GaAl2P3 (C222) / r2SCAN / E_form -0.7 eV per atom
AgIn2Sb (Cm) / PBEsol / mean bond length between the Sb site and its 12 nearest neighbours 3.343 Å
CdSe (Fm-3m) / LDA / N(E) within ~0.2 eV of E_F 0.318 states/eV per atom / Fermi-surface average of v_F 4.575 10⁵ m/s
Sn2CSi (P-6m2) / LDA / N(E) within ~0.2 eV of E_F 0.146 states/eV per atom
NbVAu2 (P4/mmm), -1.5% (110) biaxial strain / PBEsol / frequency of the lowest Γ-point optical mode (negative values denote imaginary frequencies) 87.67 cm-1
PtNi3 (R-3m), shear strain of +3% between the [1-100] and [0001] directions / PBEsol / magnetic moment 0.6 μB/atom; vs measured: unstrained Ni0.75Pt0.25 (alloy): saturation moment per atom = 0.44 μB
AuInSb2 (Pmm2) / r2SCAN / mean atomic volume 24 Å^3/atom
Cd6S5Se (Pmm2) / B1WC / calculated smallest direct gap 1.745 eV
WCu (P6_3/mmc) / PBEsol / N(E) within ~0.2 eV of E_F 1.057 states/eV per atom / Fermi-surface average of v_F 2.979 10⁵ m/s / Drude plasma energy ħω_p averaged over directions 4.651 eV / intraband plasma energy for polarisation parallel to the basal plane 4.502 eV / free-carrier plasma energy in the c direction 4.936 eV / orientationally averaged ρλ figure of merit 8.134 10⁻¹⁶ Ω m²
Cs4Au2BiSb (Amm2) / r2SCAN / mean atomic volume 44 Å^3/atom
GaAlAs2 (Pmm2) / vdW-DF-cx / calculated E_gap 1.1 eV
In2Ga3Sb3As2 (R3m) / r2SCAN / calculated E_gap 0.0 eV
TaW2B6 (R-3m), -1.5% axial strain in the [11-20] direction / r2SCAN (remark: without LO-TO splitting) / top zone-centre optical mode 926 cm-1
Cs3SeO4H (P-43m) / AM05 / effective mass of electrons 0.79 m₀
PdAg (Pmmn) / HSE06 / N(E) within ~0.2 eV of E_F 0.273 states/eV per atom / Fermi-surface average of v_F 7.170 10⁵ m/s
LiInC (F-43m) / PBEsol on HSE06 bands + SOC / orientation-averaged electron mobility at room temperature 6263 cm2/V·s / isotropically averaged hole mobility (T = 300 K) 280.5 cm2/V·s
CsScSe2 (C2/c) / mTASK / reciprocal of the direction-averaged inverse hole effective mass 1.880 m₀
Rb2CdF4 (I4/mmm) / HSE06 / mean atomic volume 20 Å^3/atom
Sr2CoCu (R3m) / PBEsol+DMFT / calculated E_gap 0.0 eV
CuSiO3 (Pmma), +3% uniaxial strain along [010], other dimensions held / HSE06+D3(BJ) (remark: not the ground state; without LO-TO splitting) / top zone-centre optical mode 1112 cm-1
HfVSn (I4/mmm) / PBEsol / N(E) within ~0.4 eV of E_F 0.674 states/eV per atom
Zr2SSeTe2 (P3m1), +1% axial strain in the [11-20] direction / r²SCAN+D3(BJ)-ATM / N(E) within ~0.2 eV of E_F 0.107 states/eV per atom / strain energy 0.659 meV per atom / uniaxial stress (+ tensile, − compressive) 0.831 GPa
Sn2GeSiO8 (C2/m) / LDA / effective mass of electrons 0.24 m₀
WMoSn (I4/mmm) / HSE06 / compression modulus 180 GPa
Cs2SiClBr5 (I4mm) / HSE06 / calculated smallest direct gap 3.191 eV
K3F2Br (Immm), +4.5% axial strain in the [100] direction / SG4 / static dielectric constant 7
YScSb2 (R-3m) / rSCAN / N(E) within ~0.2 eV of E_F 0.137 states/eV per atom
NaRbBi2S4 (C2) / r²SCAN+D3(BJ)-ATM / average ε_∞ 5.726 / directionally averaged long-wavelength refractive index 2.393
HfO2 (C2/m) / DD-RSH-CAM / calculated E_gap 7.9 eV; vs measured: HfO2 (phase not stated): band gap = 6.0 eV
Sr3STe2 (I4/mmm) / MVS / calculated smallest direct gap 2.600 eV
CsBiO2 (C2/c) / r²SCAN+D3(BJ) / largest normal-mode wavenumber at the simulation cell's Brillouin-zone center 566.0 cm-1
Y2Rh2Cu (Immm) / v2-sregTM / N(E) within ~0.2 eV of E_F 0.555 states/eV per atom